DFT results

Mg2SSe (P3m1), (11-20) surface, 10.4 Å film | GGA-PBE | electron affinity: 3.27 eV
zinc-blende Si0.5Ge0.5(110) surface, slab thickness 7.9 Å, H-passivated | PBE0@PBE | electron affinity: 2.73 eV
ordered Mg0.8Cd0.2Se(11-20) surface (R3m), 4.3 Å slab | GGA-PBE | electron affinity: 3.49 eV
Sn3SSe5, sheet | PBE+D3(BJ) (remark: doubtful) | electron affinity: 5.10 eV
Pt3SSe5 (R3), sheet, 1 layer | PBE+D3(BJ) (remark: doubtful) | electron affinity: 4.43 eV
AgCuAs2S2 (Pmn21), (100) surface, 3.9 Å film | GGA-PBE | electron affinity: 4.76 eV
ordered Zr0.5Ti0.5O2(001) surface (P2/c), 10.3 Å slab | r²SCAN | electron affinity: 3.75 eV
InS (P6_3/mmc), 2D sheet, 1-layer | r²SCAN+D3(BJ) | electron affinity: 4.35 eV
bulk Janus 3R-MoSSe, 2D sheet, 4 layers thick | HSE03 (remark: doubtful: the step to a band edge, which was taken from another method's bands, may not hold here) | electron affinity: 3.53 eV
ordered MoSe1.5S0.5, 2D sheet | GGA-PBE (remark: doubtful) | electron affinity: 3.62 eV
InGaPSb (R3m), (11-20) surface, 4.3 Å film | GGA-PBEsol | electron affinity: 3.57 eV
SnPbSSe(11-20) surface (R3m), 8.5 Å slab | GGA-PBE | electron affinity: 3.48 eV